Simulation summary

r²SCAN+rVV10 predicts that MnPt₂AsF₃ (P1̄) has an average volume per atom of 15.6 Å³ per atom.
r²SCAN+rVV10 gives TaO2(NO3) (P21/c) an average volume per atom of 11.4 Å³ per atom.
r2SCAN predicts that Li₂Nb₃O₃ (Pmma) has an average volume per atom of 11.1 Å³ per atom.
r2SCAN predicts that NaPbNdRhO6 (P21) has an average volume per atom of 12.7 Å³ per atom.